{"formula": "(110)-oriented double perovskite Pb2MgTeO6 surface", "sg": "No. 225", "xc": "band alignment (HSE06, as a correction to r²SCAN)", "remark": "about 1.2 eV less on a face of like energy; the crystal distorts in a learned potential", "E_v(cubic SiC) − E_v at the HSE06 level [eV]": 0.41, "minimum band offset relative to cubic SiC at the most stable surface (HSE06) [eV]": 0.41}